- Sr<sub>2</sub>IrN [No. 122], 193Ir Mössbauer spectrum: r2SCAN+rVV10 Ir quadrupole splitting -8.89 mm/s, principal EFG component V<sub>zz</sub> at the Ir site -57.6 ×10²¹ V/m², asymmetry parameter η of the Ir EFG tensor 0.00
- Ca<sub>2</sub>Au<sub>3</sub>Ga<sub>6</sub> [No. 189]: r²SCAN abs(C<sub>Q</sub>) for Au 182 MHz, highest ν<sub>NQR</sub>(Au) 95.5 MHz
- CsTbS<sub>2</sub> [No. 166], p-type carriers: r2SCAN + SOC maximum PF/τ at 300 K 10 ×10¹⁰ W/(m K² s)
- C9H14EuN3O10S3 [P-1]: r2SCAN+rVV10 shifted to the HSE06 gap photon energy hν at the 10 per micron onset of direct absorption 5.52 eV